We ran PBEsol on a neutral Ca-on-Fe antisite (CaFe) in CaFeO₂Cl (C2/m) (pure-element reservoirs, 30-atom supercell) (remark: not the ground state) and found that its formation energy is -3.41 eV.
We ran r2SCAN on Zr₈N₃O₂ (C2/m) and found that its density of states within about 0.4 eV of the Fermi level is 0.479 states/eV per atom.
We ran HSE06 on B incorporated on the N sublattice (BN) (next to 4 Hf and 2 Zr) in ordered Hf₀.₅Zr₀.₂₅Ti₀.₂₅N (P4/mmm) (1/16 substitution) and found that its substitution energy is 2.29 eV.
We ran LDA on the (112̄0) surface plane of YNiAl₄Ge₂ (yttrium nickel aluminum germanide) (R3̄m) (10.2 Å thin film) (remark: doubtful: it includes the strain energy of another functional's geometry) and found that its surface energy is 1.49 J/m2.
We ran LDA on LaBi₂Sb₂ (lanthanum bismuth antimonide) (Cmcm) and found that its density of states within about 0.2 eV of the Fermi level is 0.493 states/eV per atom.
We ran r2SCAN on Fe incorporated on the Al sublattice (FeAl) in chalcopyrite CuAlS₂ (1/8 substitution) and found that its lattice constant a is 5.293 Å, its lattice constant c is 10.48 Å, its mean distance from the doped site to its 4 nearest neighbours is 2.285 Å and its change in volume per atom is 0.184 %.
When ZrHgS₂ (zirconium mercury sulfide) (R3̄m) is calculated with PBEsol, the lattice constant a is 3.579 Å and the lattice constant c is 25.36 Å.
We ran optB88-vdW on a neutral Ca-on-Rh antisite in Ca2RhIn3 (R-3m) (24-atom cell, from the pure elements) (remark: doubtful: it includes the strain energy of another functional's geometry) and found that its formation energy is 0.64 eV.
We ran PBEsol on a neutral missing Ga atom (VGa) (site 2 of 2) in InGa₆N₇ (indium gallium nitride) (R3) (pure-element reservoirs, 28-atom supercell) and found that its formation energy is 7.46 eV.
We ran PET-MAD-S 1.6 (machine-learned potential) on PdSnTeSe₃ (P2₁) and found that its formation energy is -0.22 eV/atom.
We ran TM on WRh₃ intermetallic (P6₃/mmc) and found that its density of states within about 0.2 eV of the Fermi level is 0.751 states/eV per atom.
We ran MACE-MPA-0 (machine-learned potential) on HfTiV2N4 (R3m) and found that its formation energy is -1.40 eV/atom.